DFT results

crystal & symmetry & system & method & remark & surface energy σ [J/m2] \\
\hline
Ta3W4Cr & P4/mmm & (110) face, 6.7 Å film & PET-OMat-S (machine-learned potential) & - & 2.80 \\
Hf2Ir & I4/mmm & (001) surface, 5.2 Å film & LDA & doubtful: it includes the strain energy of another functional's geometry & 2.22 \\
NdCoSi3 & I4mm & (100) face, 6.1 Å film & MACE-MPA-0 (machine-learned potential) & - & 1.35 \\
ZrNiCuAl & P-6m2 & (11-20) face, 8.3 Å film & optPBE-vdW & doubtful: it includes the strain energy of another functional's geometry & 1.92 \\
IrNiCu4 & P4/mmm & (110) face, 9.2 Å film & HSE03 & doubtful: it includes the strain energy of another functional's geometry & 1.90 \\
Ta2PdAl3 & P63/mmc & (10-10) surface, 4.5 Å film & r²SCAN+SOC & doubtful: it includes the strain energy of another functional's geometry & 2.32 \\
MgHf3Pt2 & Pmc21 & (010) surface, 8.0 Å film & MACE-MPA-0 (machine-learned potential) & - & 1.25 \\
ZrTiPd & P4/mmm & (110) face, 9.0 Å film & PBEsol & - & 1.95 \\
PtPd2Ge4 & R-3m & (11-20) surface, 3.9 Å film & SevenNet-l3i5 (machine-learned potential) & - & 0.56 \\
YbFe2Ge2 & I4/mmm & (100) surface, 7.7 Å film & PBEsol & - & 1.69 \\
CaAg2GeSi & I4mm & (100) surface, 6.4 Å film & PBEsol & - & 1.10 \\
MgSc2B6 & P6/mmm & (10-10) face, 4.7 Å film & HSE06 & doubtful: it includes the strain energy of another functional's geometry & 3.29 \\
rock-salt ThC & Fm-3m & (001) surface, 5.3 Å film & PBEsol & - & 0.85 \\
Ta2Ru5As & Pbam & (100) face, 8.1 Å film & r2SCAN & - & 2.73 \\
ZrCuSn & Pnma & (010) face, 6.5 Å film & PBEsol & - & 1.66 \\
NiAlNO & P4/nmm & (101) face, 12.5 Å film & LDA & doubtful: it includes the strain energy of another functional's geometry & 0.93 \\
Li2CaI4 & C2/m & (110) face, 8.6 Å film & SevenNet-0 (machine-learned potential) & - & 0.13 \\
YAgSe2 & P-3m1 & (10-10) face, 13.9 Å film & HISS & doubtful: it includes the strain energy of another functional's geometry & 0.60 \\
Li5CuO4 & P-1 & (100) face, 6.6 Å film & r2SCAN & - & 0.66 \\
Zr6AlO & R-3 & (11-20) face, 4.2 Å film & r²SCAN+SOC & doubtful: it includes the strain energy of another functional's geometry & 1.99 \\
KNaCdSnS4 & I-4 & (100) face, 17.4 Å film & PBEsol & - & 0.31 \\
Ca5Ag4Zn & P4/mmm & (101) face, 10.7 Å film & PBEsol & - & 0.90 \\
InSbSe2 & R-3m & (10-10) face, 9.6 Å film & PBEsol & - & 0.36 \\
Fe4Pt4Ni & I4/mmm & (100) face, 8.1 Å film & HISS & doubtful: it includes the strain energy of another functional's geometry & 2.13 \\